[MS-B86bl] InGa2BSb4 in Pm (remark: doubtful: the average over energy may be far from the value at the Fermi level itself, and can even change the other way): density of electronic states g(E) within roughly 0.2 eV on either side of the Fermi level = 0.051 states/eV per atom
[AM05] TaCo2P2 in P-3m1, on the lattice of ZrCo2P2: density of electronic states g(E) within roughly 0.2 eV on either side of the Fermi level = 0.569 states/eV per atom
[MS2] Ca2Au2PSb in P3m1: density of electronic states g(E) within roughly 0.2 eV on either side of the Fermi level = 0.179 states/eV per atom
[HSE06] LuAuF6 in R-3, no. 148, fixed YAuF6 cell (remark: doubtful): density of electronic states g(E) within roughly 0.2 eV on either side of the Fermi level = 0.753 states/eV per atom
[LDA (VWN)] Zr2Ru in I4/mmm, no. 139: density of electronic states g(E) within roughly 0.2 eV on either side of the Fermi level = 0.988 states/eV per atom, mean Fermi velocity ⟨v_F⟩ = 3.274 10⁵ m/s
[r2SCAN] Hf4Ga2CN in P-3m1, no. 164 (remark: doubtful: the average over energy may be far from the value at the Fermi level itself, and can even change the other way): density of electronic states g(E) within roughly 0.2 eV on either side of the Fermi level = 0.325 states/eV per atom
[HSE03] Gd2B in R-3m, no. 166: density of electronic states g(E) within roughly 0.2 eV on either side of the Fermi level = 0.562 states/eV per atom, spin polarization ratio near the Fermi energy = -11.49 %, maximum local spin moment = 7.268 Bohr magnetons
[r2SCAN+SOC] In4NAs3 in P3m1, no. 156, 3 GPa: density of electronic states g(E) within roughly 0.2 eV on either side of the Fermi level = 0.065 states/eV per atom
[r2SCAN+SOC] Ti5W4 in P-3m1, no. 164: density of electronic states g(E) within roughly 0.2 eV on either side of the Fermi level = 1.247 states/eV per atom
[rev-vdW-DF2] L10 PtPd in P4/mmm: density of electronic states g(E) within roughly 0.2 eV on either side of the Fermi level = 1.871 states/eV per atom, mean Fermi velocity ⟨v_F⟩ = 3.317 10⁵ m/s, E − E(CuPt-type) = 7.70 meV atom⁻¹
[PBEsol+SOC] Co4Rh in I4/m, no. 87, biaxially strained by +2% in the (001) plane, cell otherwise fixed: density of electronic states g(E) within roughly 0.2 eV on either side of the Fermi level = 1.276 states/eV per atom, maximum local spin moment = 1.778 Bohr magnetons, largest magnitude of the atomic orbital moment μ_L = 0.086 Bohr magnetons
[r2SCAN+D3(BJ)] Ba2LiCu in P4/mmm: density of electronic states g(E) within roughly 0.2 eV on either side of the Fermi level = 0.924 states/eV per atom
[rev-vdW-DF2] HfZn7 in Fm-3m, no. 225: density of electronic states g(E) within roughly 0.2 eV on either side of the Fermi level = 0.634 states/eV per atom
[r2SCAN] Ru5PdSi4 in P4/mmm, no. 123, fixed Ru5GeSi4 cell: density of electronic states g(E) within roughly 0.2 eV on either side of the Fermi level = 0.628 states/eV per atom
[mBEEF] Zr2InC in R3m, no. 160: density of electronic states g(E) within roughly 0.2 eV on either side of the Fermi level = 0.261 states/eV per atom, mean Fermi velocity ⟨v_F⟩ = 5.792 10⁵ m/s
[PBEsol] MoSiN2 in P3m1, no. 156, fixed MoAlN2 cell: density of electronic states g(E) within roughly 0.2 eV on either side of the Fermi level = 0.177 states/eV per atom, mean Fermi velocity ⟨v_F⟩ = 1.306 10⁵ m/s
[LDA] NiB4 in R-3m, no. 166, -1% (0001) biaxial strain: density of electronic states g(E) within roughly 0.2 eV on either side of the Fermi level = 0.169 states/eV per atom, E_strained − E_unstrained = 1.986 meV atom⁻¹, mean in-plane stress (negative in compression) = -4.363 GPa
[HISS] TaNbRu4Ni2 in I4/mmm, no. 139: density of electronic states g(E) within roughly 0.2 eV on either side of the Fermi level = 0.444 states/eV per atom
[OFR2] SrMg6Al2 in P4/mmm: density of electronic states g(E) within roughly 0.2 eV on either side of the Fermi level = 0.377 states/eV per atom
[r2SCAN] La2NiGa3 in Pmm2: density of electronic states g(E) within roughly 0.2 eV on either side of the Fermi level = 0.878 states/eV per atom, Drude plasma energy ħω_p averaged over directions = 3.227 eV, ρ_0λ averaged over transport directions = 15.52 10⁻¹⁶ Ω m²
[HSE12s] L12 NiPt3 in Pm-3m, no. 221: density of electronic states g(E) within roughly 0.2 eV on either side of the Fermi level = 0.623 states/eV per atom, maximum local spin moment = 1.523 Bohr magnetons
[rev-vdW-DF2+SOC] chromium monogermanide (CrGe) in P2_13, no. 198, +0.5% (001) biaxial strain: density of electronic states g(E) within roughly 0.2 eV on either side of the Fermi level = 1.000 states/eV per atom, maximum local spin moment = 1.002 Bohr magnetons, largest magnitude of the atomic orbital moment μ_L = 0.005 Bohr magnetons
[PBEsol+D3(BJ)] La2AuSi in Amm2, no. 38: density of electronic states g(E) within roughly 0.2 eV on either side of the Fermi level = 0.931 states/eV per atom, mean Fermi velocity ⟨v_F⟩ = 2.653 10⁵ m/s
[HSE06] CoSi2 in I4/mcm: density of electronic states g(E) within roughly 0.2 eV on either side of the Fermi level = 0.225 states/eV per atom